Formula, System, Functional, Remark, Areal number density of film N to electrode Mo contacts [per nm²], Shortest contact distance between film N and electrode Mo atoms [Å], Average N(film)–Mo(electrode) bond length [Å], Areal number density of film Al to electrode Mo contacts [per nm²], Shortest contact distance between film Al and electrode Mo atoms [Å], Average Al(film)–Mo(electrode) bond length [Å]
wurtzite Al0.67Sc0.33N(0001) capacitor with short-circuited Mo(110) electrodes, "8 cation planes thick, ordered alloy with zigzag chains of the rarer cation, at -2% biaxial strain, bcc Mo strained to fit the film, abrupt single-domain model, at the interface that the polarization points away from", r2SCAN+rVV10, not checked against measurements; the electrode is strained by up to 6.3%, 21.3, 2.09, 2.32, 15.1, 2.72, 2.95